Computed values

At the LDA level, the orthorhombic Hf2PdSi2(100) surface (Immm) (slab thickness = 5.7 Å) shows a work function Φ of 4.06 eV. At the GGA-PBEsol level, the (0001) surface of RhZn2Ga (P63/mmc) (15.8 Å film) shows a work function Φ of 4.25 eV. At the GGA-PBEsol level, a (10-10) film of V2W (slab thickness ca. 11 Å, Miller indices {211} referred to the underlying cubic lattice) shows a work function Φ of 3.95 eV. At the r²SCAN level, the neutral Br vacancy (V(Br)) (site 2 of 4) in a sheet of Nb3Br8 (triniobium octabromide) (supercell of 33 atoms) (remark: doubtful) shows a work function Φ of 4.54 eV. At the GGA-PBEsol level, the monoclinic NbPd(100) surface (C2/m) (slab thickness = 9.1 Å) shows a work function Φ of 4.50 eV. At the r2SCAN+SOC level, the hexagonal Sc2SbSe(11-20) surface (P-6m2) (slab thickness = 5.9 Å) shows a work function Φ of 3.90 eV. According to LDA, the (100) surface of LaBi2Sb2 (Cmcm) (9.0 Å film) has a work function Φ of 4.02 eV. According to SCAN+rVV10, the tetragonal UAsTe(100) surface (P4/nmm) (slab thickness = 6.1 Å) (remark: doubtful: the cells may be in different spin or electronic states, so their differences needn't come from the stated change) has a work function Φ of 4.12 eV.